Computed values

## NiAl (nickel monoaluminide) (space group R-3m), (10-10) facet, 4.7 Å film
EAM (force field) results
specific surface energy: 1.8 J/m2

## PtPdGeSi(001) surface (space group P2_1/m), 18.2 Å film
GGA-PBEsol results
specific surface energy: 1.2 J/m2